First-principles data

According to DFT (LDA), rock-salt GaN co-doped with 25 at.% Ca and 12.5 at.% Nb (cation basis) (zero pressure, one Ga30Ca12Nb6N48 SQS) (remark: the same calculation in r2SCAN+rVV10 missed its lab check) has an energy difference from the wurtzite phase, E − E_wurtzite of 245.8 meV per formula unit.

According to DFT (r2SCAN), B substituting for Si at the Σ3 (111)[1-10] symmetric tilt grain boundary in diamond-cubic Si (most stable site, charge 0, one solute atom per 1.16 nm²) (remark: a carrier is delocalized, so it depends on the cell's size) has a distance from the B solute to the nearest Si atom of 2.08 Å, a B solute charge from Bader analysis of -1.31 e and a V_Vor(B solute) of 14.9 Å^3.

At the r²SCAN+rVV10 level, one triplet O2 molecule in vitreous GeO2 (at one cell's bottleneck, in a ring of 7 Ge and 7 O atoms, centred 2.33 Å from the nearest atom of the undisturbed glass, closest contact O to O 2.65 Å) (remark: not checked against measurements; a learned potential made the glass; the search can miss sites where the gas takes an electron or reacts) shows a permeation barrier (highest point on the lowest-barrier path through the glass, relative to the free gas) of 0.21 eV, a migration barrier from the lowest-energy site to the highest saddle point on the most favorable path through the glass of 0.49 eV and a zero-point energy (ZPE) correction to the energy barrier for permeation of 0.04 eV.

At the LDA on r²SCAN+rVV10 geometries level, a shorted ferroelectric capacitor of (001)-oriented HfO2 (space group Pca2_1) with VO2-terminated SrVO3(001) electrodes (cation-plane thickness 8, cubic SrVO3 perovskite electrodes strained to the film, idealized abrupt single-domain model, P measured from cubic fluorite) (remark: not checked against measurements; the electrode is strained by up to 7.2%; an electrode reconstructed; sensitive to spin) shows an out-of-plane electric field in the film (negative when opposite to the polarization) of 4.6 MV/cm.

According to ωB97M-V/C-PCM//B3LYP-D4, Si nitride Si-N scission by H3PO4 (Si(NH2)3-NH2 cluster, aqueous phase) (explicit solvation by 2 further H2O, 1 mol dm⁻³ etchant, by an associative mechanism) (remark: this method missed its lab check; the change with temperature is unreliable; ωB97M-V's Si-N barriers are far below those from measured etch rates) has a log10(k_Eyring/s⁻¹) per bond at 80 °C with 1 mol/L etchant of 6.7 and a log10(k_Eyring/s⁻¹) per bond at 160 °C with 1 mol/L etchant of 8.2.

According to DFT (r2SCAN), C substituting for Si at the (101) twin boundary in C54 TiSi2 (substituting for Si 1.2 Å from the boundary plane, one solute atom per 0.80 nm², with a the shortest axis and c the longest) (remark: not checked against measurements) has a segregation energy from its most stable form, off the lattice sites beside an empty Si site, in bulk TiSi2 (negative if bound) of -0.42 eV.

According to rev-vdW-DF2, rhodium replacing one silicon atom 2.3 Å beneath the tetragonal MoSi2(110) surface terminated by molybdenum and silicon (remark: this method missed its lab check on pure metals) has an E_f(Rh_Si) with respect to solid Rh and Si of 1.98 eV and a segregation energy relative to the equivalent site 4.5 Å below the surface (negative if this site is favored) of -0.47 eV.

According to RPBE//rev-vdW-DF2, the reaction SiH4* + F* → SiH3* + HF* on Mo(321) precovered with 10.8 F per nm² (simulation cell of 1.11 nm² in the surface plane) (remark: the layer rearranges into a higher form than its reference, and a lower one may exist; an adsorbed state may be short-lived; it may split as it lands) has an energy barrier measured from the isolated adsorbed reactants of 1.41 eV.